First-principles data

orthorhombic Mn4NiRhAlGe in #25 was studied in r²SCAN, where its calculated band gap equals 0.00 eV.